Q: What does r²SCAN give for a dilute Sc solute in B2 RhY?
A: The enthalpy of solution of Sc substituting for Y is -1.32 eV, the Y-site substitutional solution enthalpy of Sc at solute saturation is 0.25 eV, the volume change per Sc atom substituting for Y is -6.7 Å3 and the binding energy E_bind of the Sc–vacancy pair (Sc on the Y sublattice) is -0.05 eV.